Calculated properties

[transition-state theory on HSE06-D3(BJ)//r²SCAN+rVV10] amorphous SiO2 with 4.1 OH per nm², reaction O-H* + AlMe3 → O-AlMe2* + CH4 (AlMe3 = trimethylaluminium), 1.45 nm² cell, gas at 10 Pa (remark: r2SCAN+rVV10 missed its lab check on sticking probabilities; one patch of a glass that a learned potential made; the slab has a lower form): Arrhenius activation energy referenced to the adsorbed state at 250 °C = 0.13 eV, log10 of the forward rate constant from the adsorbed state (s⁻¹) at 250 °C = 11.7, common logarithm of the rate coefficient for the reverse process (per second) at 250 °C = -5.7, log10 of the fraction of impinging molecules that react at 250 °C = 0.0